r²SCAN gives an O atom (bonded to 3 In; to 3 In and 1 Ga without the defect; 2.46 Å from the defect) at an O vacancy (charge +2; the missing O was bonded to 4 In; nearest metals In at 2.5 Å, In at 2.6 Å, In at 2.7 Å, In at 2.8 Å and Ga at 2.9 Å) in In-Ga-O in the amorphous phase (In:Ga at. ratio 3:1) (remark: not checked against measurements; a learned potential made the glass; without the cell's charged background, about 0.2 eV higher per unit of positive charge; with the core hole its sign may differ) an initial-state O 1s binding-energy shift (relative to its element's mean in the defect-free film) of -0.40 eV and an initial-state O 1s binding-energy shift (relative to the same atom without the defect) of 0.06 eV. r²SCAN gives an O atom (bonded to 2 In and 2 Zn; 3.23 Å from the defect) at an O vacancy holding one H (charge -1; as H on metal; the missing O was bonded to 2 In, 1 Ga and 1 Zn; nearest metals Ga at 1.6 Å, In at 2.1 Å, In at 2.2 Å, Zn at 2.9 Å and Zn at 3.0 Å) in amorphous In-Ga-Zn oxide (In:Ga:Zn = 3:2:1) (remark: not checked against measurements; a learned potential made the glass; it may ionize in a larger cell; metals trap two of the electrons, and in HSE06 such forms are almost never as stable as charge +1; without the cell's charged background, about 0.2 eV higher per unit of positive charge; with the core hole its sign may differ) an initial-state O 1s binding-energy shift (relative to its element's mean in the defect-free film) of -0.37 eV and an initial-state O 1s binding-energy shift (relative to the same atom without the defect) of -0.06 eV. r²SCAN gives an O atom (bonded to 2 Ga and 1 Zn; 2.78 Å from the defect) at interstitial H (charge +1; as a hydroxyl; nearest metals Zn at 2.2 Å, Zn at 2.5 Å, Ga at 2.7 Å, Zn at 2.7 Å and Ga at 2.8 Å) in Ga-Zn-O in the amorphous phase (Ga:Zn at. ratio 1:1) (remark: not checked against measurements; a learned potential made the glass; includes a lasting rearrangement of the glass; without the cell's charged background, about 0.2 eV higher per unit of positive charge; with the core hole its sign may differ) an initial-state O 1s binding-energy shift (relative to its element's mean in the defect-free film) of 0.23 eV and an initial-state O 1s binding-energy shift (relative to the same atom without the defect) of 0.00 eV. r²SCAN gives an O atom (bonded to 1 In and 3 Ga; 3.63 Å from the defect) at interstitial H (charge +1; as a hydroxyl; nearest metals In at 2.3 Å, In at 2.6 Å, In at 2.7 Å, In at 2.7 Å and Ga at 3.0 Å) in In-Ga-O in the amorphous phase (In:Ga at. ratio 2:1) (remark: not checked against measurements; a learned potential made the glass; without the cell's charged background, about 0.2 eV higher per unit of positive charge; with the core hole its sign may differ) an initial-state O 1s binding-energy shift (relative to its element's mean in the defect-free film) of 0.74 eV and an initial-state O 1s binding-energy shift (relative to the same atom without the defect) of 0.01 eV. r²SCAN gives an O atom (bonded to 3 In and 1 Zn; 3.93 Å from the defect) at interstitial H (charge +1; as a hydroxyl; nearest metals In at 2.6 Å, In at 2.6 Å, In at 2.6 Å, In at 2.7 Å and Zn at 2.8 Å) in amorphous In-Zn oxide (In:Zn = 2:1) (remark: not checked against measurements; a learned potential made the glass; includes a lasting rearrangement of the glass; without the cell's charged background, about 0.2 eV higher per unit of positive charge; with the core hole its sign may differ) an initial-state O 1s binding-energy shift (relative to its element's mean in the defect-free film) of 0.48 eV and an initial-state O 1s binding-energy shift (relative to the same atom without the defect) of 0.21 eV. r²SCAN gives an O atom (neighbours Zn at 1.89 Å (which has 3 O), Ga at 1.91 Å (5 O), Ga at 1.94 Å (6 O)) in Ga-Zn-O in the amorphous phase (Ga:Zn at. ratio 5:1) (defect-free, quenched sample 6) (remark: not checked against measurements; a learned potential made the glass) an initial-state O 1s binding-energy shift (relative to its element's mean in the defect-free film) of -1.05 eV. r²SCAN gives an O atom (bonded to 3 In and 1 Ga; 2.61 Å from the defect) at an O vacancy holding one H (charge -1; as H on metal; the missing O was bonded to 2 Ga; nearest metals Ga at 1.4 Å, Ga at 1.7 Å, Ga at 2.6 Å, In at 2.9 Å and In at 3.5 Å) in In-Ga-O in the amorphous phase (In:Ga at. ratio 1:2) (remark: not checked against measurements; a learned potential made the glass; metals trap two of the electrons, and in HSE06 such forms are almost never as stable as charge +1; without the cell's charged background, about 0.2 eV higher per unit of positive charge; with the core hole its sign may differ) an initial-state O 1s binding-energy shift (relative to its element's mean in the defect-free film) of 0.35 eV and an initial-state O 1s binding-energy shift (relative to the same atom without the defect) of -0.23 eV. r²SCAN gives an O atom (bonded to 2 Ga and 1 Zn; 2.97 Å from the defect) at an O vacancy holding one H (charge -1; as H on metal; the missing O was bonded to 2 In and 1 Zn; nearest metals In at 1.5 Å, In at 1.8 Å, Zn at 2.1 Å, Ga at 3.3 Å and Zn at 3.5 Å) in amorphous InGaZnO4 of low density (5.24 g/cm³) (remark: not checked against measurements; a learned potential made the glass; it may ionize in a larger cell; metals trap two of the electrons, and in HSE06 such forms are almost never as stable as charge +1; without the cell's charged background, about 0.2 eV higher per unit of positive charge; with the core hole its sign may differ) an initial-state O 1s binding-energy shift (relative to its element's mean in the defect-free film) of -0.27 eV and an initial-state O 1s binding-energy shift (relative to the same atom without the defect) of 0.00 eV. r²SCAN predicts that an O atom (neighbours Ga at 1.84 Å (which has 4 O), Zn at 1.97 Å (3 O), In at 2.08 Å (4 O); 2.7 Å from the defect) at an O vacancy holding one H (charge +1; as H on metal; the missing O was bonded to 2 In and 1 Zn; nearest metals In at 2.0 Å, Zn at 2.1 Å, In at 2.1 Å, Zn at 2.9 Å and Ga at 3.6 Å) in amorphous In-Ga-Zn oxide (In:Ga:Zn = 2:1:2) (remark: not checked against measurements; a learned potential made the glass; without the cell's charged background, about 0.2 eV higher per unit of positive charge; with the core hole its sign may differ) has an initial-state O 1s binding-energy shift (relative to its element's mean in the defect-free film) of 0.17 eV and an initial-state O 1s binding-energy shift (relative to the same atom without the defect) of 0.56 eV. r²SCAN predicts that an O atom (bonded to 3 Ga; 3.28 Å from the defect) at interstitial H (charge -1; as H on metal; nearest metals Ga at 1.5 Å, Ga at 2.7 Å, Ga at 2.8 Å, Ga at 2.9 Å and Ga at 3.1 Å) in In-Ga-O in the amorphous phase (In:Ga at. ratio 1:5) (remark: not checked against measurements; a learned potential made the glass; usually not the lowest form at this charge; without the cell's charged background, about 0.2 eV higher per unit of positive charge; with the core hole its sign may differ) has an initial-state O 1s binding-energy shift (relative to its element's mean in the defect-free film) of -0.19 eV and an initial-state O 1s binding-energy shift (relative to the same atom without the defect) of -0.07 eV. r²SCAN predicts that an O atom (bonded to 1 Ga and 3 Zn; 3.90 Å from the defect) at interstitial H (charge +1; as a hydroxyl; nearest metals Zn at 2.3 Å, Zn at 2.4 Å, Ga at 2.6 Å, Zn at 2.7 Å and Zn at 3.1 Å) in amorphous Ga-Zn oxide (Ga:Zn = 1:2) (remark: not checked against measurements; a learned potential made the glass; includes a lasting rearrangement of the glass; without the cell's charged background, about 0.2 eV higher per unit of positive charge; with the core hole its sign may differ) has an initial-state O 1s binding-energy shift (relative to its element's mean in the defect-free film) of 0.25 eV and an initial-state O 1s binding-energy shift (relative to the same atom without the defect) of -0.03 eV. r²SCAN gives an O atom (bonded to 4 Zn; 3.46 Å from the defect) at an O vacancy (charge 0; the missing O was bonded to 2 In and 2 Zn; nearest metals In at 1.7 Å, Zn at 2.1 Å, Zn at 2.4 Å, In at 2.6 Å and Zn at 3.2 Å) in amorphous In-Zn oxide (In:Zn = 1:2) (remark: not checked against measurements; a learned potential made the glass; it may ionize in a larger cell; with the core hole its sign may differ) an initial-state O 1s binding-energy shift (relative to its element's mean in the defect-free film) of -0.15 eV and an initial-state O 1s binding-energy shift (relative to the same atom without the defect) of 0.03 eV.